DFT results

CH3CHFCH3 → CH3CHFCH2 + H (gas phase) (parent molecule: 2-fluoropropane) was studied in r2SCAN-D4//ωB97X-D3(BJ) (remark: not checked against measurements), where its bond dissociation energy at 0 K equals 4.15 eV. YOF → YO + F (gas phase) was studied in B2GP-PLYP-D3(BJ)//ωB97X-D3(BJ) (remark: not checked against measurements), where its bond dissociation energy at 0 K equals 5.85 eV. the gas-phase dissociation GaMe3(AsH3) → GaMe2(AsH3) + CH3 was studied in ωB97M-V//ωB97X-D3(BJ) (remark: not checked against measurements), where its bond dissociation energy at 0 K equals 3.28 eV. the gas-phase dissociation GaMe2F → GaMe2 + F was studied in ωB97M-V//ωB97X-D3(BJ) (remark: not checked against measurements), where its bond dissociation energy at 0 K equals 5.81 eV. the gas-phase dissociation CuCp(py) → CuCp + pyridine (py: pyridine) was studied in PBE0-D3(BJ)//ωB97X-D3(BJ) (remark: not checked against measurements), where its bond dissociation energy at 0 K equals 1.64 eV. Within ωB97M-V//ωB97X-D3(BJ), the gas-phase dissociation RuMeF → RuF + CH3 (remark: not checked against measurements) is found to have a bond dissociation energy at 0 K of 2.34 eV. the gas-phase dissociation SnCl3(NEtMe) → SnCl3 + NEtMe was studied in r2SCAN-D4//ωB97X-D3(BJ) (remark: not checked against measurements), where its bond dissociation energy at 0 K equals 2.19 eV. Within B2GP-PLYP-D3(BJ)//ωB97X-D3(BJ), the gas-phase dissociation Mo(NtBu)F2 → MoF2 + NtBu (remark: not checked against measurements) is found to have a bond dissociation energy at 0 K of 5.17 eV.